Computed values

Fr3FeF6 (space group Fm-3m), (110) surface, 10.1 Å film
functional: sX-LDA
calculated bandgap: 6.42 eV

AsBrS (space group P2$_{1}$/m), two-dimensional crystal, number of layers: 2
functional: HSE06+D3
ionization potential (IP): 6.69 eV

RuRhGa2 (space group P4/mmm), Ag substituting for Rh, 1 in 8
functional: PET-MAD-S 1.6 (machine-learned potential)
substitutional energy: 1.50 eV

CsCu2Cl2I (space group P21/m), (100) surface, 7.1 Å film
functional: r2SCAN
calculated bandgap: 2.50 eV

Ga$_{13}$N$_{2}$ (space group R$\bar{3}$m)
functional: PBEsol
θ$_{D}$^el: 299.4 K

Pd4Au5 (space group I4/mmm), (100) surface, 17.0 Å film
functional: HSE06
calculated bandgap: 0.00 eV

manganese(II) selenide (space group I$\bar{4}$m2), Cu at the Mn position, site fraction 1/16
functional: HSE06
remark: doubtful: it includes the strain energy of another functional's geometry
substitutional energy: 2.30 eV

Ca4AgPd3Zn2 (space group C2)
functional: optB88-vdW
electronic density of states near the Fermi level (within about 0.4 eV): 0.438 states/eV per atom